Calculated properties

Q: What does r2SCAN ΔSCF on r2SCAN+rVV10 geometries give for a surface Al atom (bonded to 3 N, and to Cl of the adsorbate; 1.9 Å below the adsorbate-free surface's top heavy atom) beside reacted Si2Cl6 (split into Cl5H2NSi2 (with NH2 from the slab, with no bond to the surface) and Cl (on Al)) on AlN(0001) with three NH2 and one NH3 per four outermost Al atoms, one on each (surface coverage 1.00 nm⁻²) (remark: its lab check passed, but had no case like this; the slab has an unscreened polarization field; other products may be lower)?
A: The core-hole screening contribution to the Al 2p3/2 BE shift relative to the substrate signal is 0.04 eV.